Q: What does r2SCAN give for Si diffusion along the coincidence interface of Ir(111) with Si-terminated 3C-SiC(111) (matched at 4:3 surface cells, rotated by 30°, SiC strained by 1.9% and 1.9%) (remark: this method missed its lab check; an idealized interface)?
A: The diffusion barrier of the Si_IrV_Ir pair along [-101] is 2.01 eV, the diffusion barrier of the Si_IrV_Ir pair along [1-21] is 2.01 eV, the activation energy for migration of the Si interstitial or interstitialcy along [-101] is 1.59 eV and the activation energy for migration of the Si interstitial or interstitialcy along [1-21] is 1.59 eV.